Simulation summary

Crystal, Space group, Functional, Result
CuAg3In, P-1, DFT (r2SCAN), mean atoms-in-molecules (AIM) basin volume for Cu 13.5 Å³; mean atoms-in-molecules (AIM) basin volume for Ag 17.9 Å³; mean atoms-in-molecules (AIM) basin volume for In 18.0 Å³
caesium diuranate, C2/m, DFT (r2SCAN), mean atoms-in-molecules (AIM) basin volume for Cs 35.0 Å³; mean atoms-in-molecules (AIM) basin volume for U 15.2 Å³; mean atoms-in-molecules (AIM) basin volume for O 16.8 Å³